Simulation summary

LDA predicts that a 2D form of ordered HfS0.5Se1.5 has an ionization energy of 5.88 eV.

HSE06 gives AuCrSe4 [P2/m] (spins parallel) a net magnetic moment μ of 0.50 μB/atom.

PBEsol+SOC predicts that VIr7 [P-6m2] has a D(E) averaged from about 0.2 eV below to about 0.2 eV above E_F of 0.887 states/eV per atom.

r2SCAN predicts that Ni5SnAs2 [Immm] has an E_f of -0.22 eV atom⁻¹.

HSE06 predicts that Sc6CN2 [C2/m] has a D(E) averaged from about 0.2 eV below to about 0.2 eV above E_F of 0.444 states/eV per atom.

HSE12 predicts that LuTa3O9 [Pnma] has a calculated bandgap of 4.67 eV.

PBEsol gives Pb7Gd3 [Cmmm] a D_calc of 11.47 g/cm³, an average nearest-neighbor distance of 3.214 angstrom, a unit cell dimension a of 4.533 angstrom, a cell parameter along the b axis of 26.80 angstrom, a unit cell dimension c of 4.582 angstrom and an average distance from the Pb site to its 12 nearest neighbors of 3.425 angstrom.

PBEsol predicts that FeCuSi [Cmcm] has a unit cell dimension a of 3.933 angstrom, a cell parameter along the b axis of 6.814 angstrom, a unit cell dimension c of 4.976 angstrom, a D_calc of 7.345 g/cm³, an average nearest-neighbor distance of 2.342 angstrom and a minimum first-shell distance around Fe of 2.488 angstrom.

PBEsol predicts that ordered Ge0.8Sn0.2Se0.4Te0.6 [R-3m] has a volume per atom of 25.0 Å³/atom.

r2SCAN gives NiPd2ZrSi4 [Pm] (+1.5% biaxial strain in the (100) plane) a D(E) averaged from about 0.2 eV below to about 0.2 eV above E_F of 0.368 states/eV per atom, an E_strain of 3.861 meV atom⁻¹ and an average of the two in-plane principal stresses (tension taken as positive) of 2.632 GPa.

r2SCAN predicts that VTiN2 [R-3m] (+2.4% uniaxial strain along [11-20]) has a calculated bandgap of 0.00 eV.

HSE06 gives Sn3GaIn2Ag2 [C222] (remark: doubtful: it relaxed to a cell whose proportions differ from the given one's by over 8%) a calculated bandgap of 0.00 eV.

r2SCAN gives ScTlNa2Cl6 [P4/mmm] a D_calc of 2.572 g/cm³, an average nearest-neighbor distance of 2.731 angstrom, a unit cell dimension a of 5.464 angstrom, a unit cell dimension c of 10.98 angstrom and an average distance from the Na site to its 12 nearest neighbors of 3.792 angstrom.

PET-OMat-S (machine-learned potential) gives AgKCl3 [R-3c] (+1.6% biaxial strain in the (0001) plane, other dimensions held) an E_strain of 3.000 meV atom⁻¹ and an average of the two in-plane principal stresses (tension taken as positive) of 1.085 GPa.

PBE0 predicts that BeCuGaSe3 [Cc] (-0.5% biaxial strain in the (001) plane) has a calculated bandgap of 2.84 eV.

HSE12 predicts that Cs2K2Zn4Sb3P [Cm] (+2.4% uniaxial strain along [001]) has a calculated bandgap of 0.90 eV.